| Crystal | System | Method | Remark | Shift on doping of the fourth-lowest level into which the valence band edge splits [eV] | Spectral weight of the fourth-lowest level into which the valence band edge splits [%] |
|---|---|---|---|---|---|
| bulk Ge (Fd-3m) containing O_Ge defects at a site fraction of 1.56% (6.8×10²⁰ cm⁻³) | periodic array of neutral dopants, at the undoped r2SCAN lattice, site symmetry mm2, no spin-orbit coupling, conduction band edge taken at L | LAK on r2SCAN geometries | not checked against measurements; another form is close in energy, and other methods may prefer it | 0.492 | 16 |